compound  case  functional  remark  calculated band gap of the thin slab before the reaction step, including surface states [eV]  calculated electronic gap of the thin product slab (surface states included, no gas-phase products present) [eV]
α-cristobalite SiO2(101) with 4.9 NH2 per nm²  etch step (*O)3Si(NH2) + H2O(g) → (*O)3Si(OH) + NH3(g) (H2O replacing NH2), 1.63 nm² cell  r2SCAN+rVV10  the surface is metastable, as it has a lower form  5.43  5.11